Computed values

Task: estimate the r2SCAN on HSE06 geometries result for the Y_Al defect in sapphire (Al2O3) (q = +1, S = 1/2, approximately C1 symmetry).
Answer: summed spin population Σρ(Al) -0.02 electrons, summed spin population Σρ(O) 1.01 electrons and summed spin population Σρ(Y) 0.01 electrons

Q: What does r2SCAN on HSE06 geometries give for the v_N defect in wurtzite AlN (P63mc, No. 186) (q = -2, S = 1/2, approximate Cs symmetry)?
A: The summed spin population Σρ(Al) is 0.71 electrons and the summed spin population Σρ(N) is 0.28 electrons.